First-principles data

[r2SCAN] WRhPt₁₄ [P4/mmm], W_Pt (q = 0) (site 2 of 5), 32-atom simulation cell: density of states within about 0.4 eV of the Fermi level = 1.093 states/eV per atom
[r²SCAN+rVV10] Zr2Ti2Te3Se4S [Pm]: density of states within about 0.4 eV of the Fermi level = 0.303 states/eV per atom
[MS-PBEl] Ga3Al3N5Sb [P3m1]: density of states within about 0.4 eV of the Fermi level = 0.097 states/eV per atom
[HSE06] Pt₄AuCu [P4/mmm], v_Au (q = 0), 24-atom simulation cell: density of states within about 0.4 eV of the Fermi level = 0.797 states/eV per atom
[HSE12] Ba₄Pd₃Cu [Pmm2]: density of states within about 0.4 eV of the Fermi level = 0.387 states/eV per atom
[HSE06] YbMgGe [Pnma], Mg_Ge (q = 0), 24-atom simulation cell: density of states within about 0.4 eV of the Fermi level = 0.259 states/eV per atom
[LDA] SnGe₆ [R3̄m], v_Ge (q = 0) (site 3 of 6), 42-atom simulation cell: density of states within about 0.4 eV of the Fermi level = 0.174 states/eV per atom
[PBEsol] YSc2Pd4Zn [R-3m], Ga substituting for Zn, 1 in 4: density of states within about 0.4 eV of the Fermi level = 0.624 states/eV per atom
[HSE06] Sr₃Fe₂SnO₉ [P3̄], Sn_Fe (q = 0), 45-atom simulation cell: density of states within about 0.4 eV of the Fermi level = 0.035 states/eV per atom, spin polarisation near the Fermi level = 99.50 %, net spin moment of the cell = 20 μB, largest spin moment on one atom = 3.669 μB
[HSE06] SnGeSi₃ [C2/m]: density of states within about 0.4 eV of the Fermi level = 0.028 states/eV per atom
[HSE03] Nb5B2As [Fmmm], neutral As vacancy, 32-atom cell: density of states within about 0.4 eV of the Fermi level = 0.366 states/eV per atom
[LDA+U] Cu3ZnTe4 [P-43m]: density of states within about 0.4 eV of the Fermi level = 0.575 states/eV per atom
[OFR2] V₂Ir₃Pt₃ [P6̄m2]: density of states within about 0.4 eV of the Fermi level = 0.867 states/eV per atom
[PBEsol] Ca₃PdAg₂ [P4/mmm]: density of states within about 0.4 eV of the Fermi level = 0.550 states/eV per atom
[PBEsol] Mg₂Ir₅B₂As [P4/mbm]: density of states within about 0.4 eV of the Fermi level = 0.269 states/eV per atom
[HSE06] Zr₅C₄N [C2/m], Si_C (site 2 of 2), on 1 of 12 sublattice sites: density of states within about 0.4 eV of the Fermi level = 0.146 states/eV per atom